Compound & Symmetry & Case & Method & Result \\
\hline
Al$_{2}$PSb & P$\bar{4}$m2 & - & PBE+D3 & hole mass (harmonic mean over directions) 0.242 m_e \\
L12 ScAl$_{3}$ & - & under 15 GPa pressure & LAK & density of states within about 0.2 eV of the Fermi level 0.247 states/eV per atom; mean Fermi velocity 9.266 10⁵ m/s \\
BaCu$_{2}$Se$_{2}$ & I4/mmm & (001) in-plane biaxial strain of -1.5% & PBEsol & energy relative to the unstrained cell 3.304 meV/atom; mean in-plane stress, positive in tension -1.690 GPa \\
ScInN$_{2}$ & P4/mmm & - & r²SCAN & shear modulus (Hill average) 126.5 GPa; Young's modulus (Hill average) 312.8 GPa; elastic constant C11 395.8 GPa; elastic constant C12 75.77 GPa; elastic constant C13 130.6 GPa \\